DFT results

With HSE, we obtain for trigonal AgInSn2S6 in P-31m, No. 162 a volume of 23.4 Å³ per atom.

With G0W0 from r2SCAN, we obtain for trigonal K3NaBe2F8 in P-3m1, No. 164 a least direct gap by G0W0 from r2SCAN of 12.24 eV and an excess of the least direct gap over the band gap by G0W0 from r2SCAN of 0.07 eV.

Calculations on tetragonal Ti2TcHg in P4/mmm, No. 123 with r²SCAN yield an energy of formation of -0.37 eV per atom.

Calculations on monoclinic FeNbO4 in C2/m, No. 12 with r2SCAN+rVV10 yield a density of 4.65 g/cm³, an energy above competing phases of 18 meV/atom and a cohesive energy of 6.27 eV/atom.